DFT results

Q: What does r2SCAN+U shifted to the HSE06 gap give for Mg2CrSbO6 [P21/m]?
A: The refractive index in the long-wavelength limit is 1.94, the high-frequency dielectric constant is 3.78, the n at 589 nm is 1.98, the birefringence in the long-wavelength limit is 0.042, the birefringence at 589 nm is 0.051 and the Abbe no. is 34.